2-atom Sn nucleus on a Ta(110) substrate, most stable structure located, not reacted with the substrate; GGA-PBEsol (remark: the same calculation in r2SCAN+rVV10 missed its lab check); binding energy per atom against isolated adatoms (positive if bound) 0.19 eV; energy to detach one atom as an isolated adatom 0.38 eV